At the GGA-PBEsol level, CsKGaCl5 (Imm2) shows an E_form of -1.62 eV/atom.

According to HSE, Nb4AlSiN2 (P-6m2) (remark: doubtful: it includes the strain energy of another functional's geometry) has an E_form of -0.77 eV/atom.

According to MS2, LaPdIn2 (Fm-3m) (remark: doubtful: it includes the strain energy of another functional's geometry) has an E_form of -0.49 eV/atom.

According to N12, Pb5Sn3 (R3m) has an E_form of 0.28 eV/atom.

At the r2SCAN+D3(BJ) level, GaAl3B2Sb6 (P3m1) shows an E_form of 0.11 eV/atom.

At the r2SCAN+SOC level, Zr4Ti3NbGe4 (I-42m) shows an E_form of -0.81 eV/atom.

At the MACE-MPA-0 (machine-learned potential) level, Mg2Zn4S5Se (P3m1) shows an E_form of -0.99 eV/atom.

At the r²SCAN level, CrC (Cmcm) shows an E_form of 0.40 eV/atom.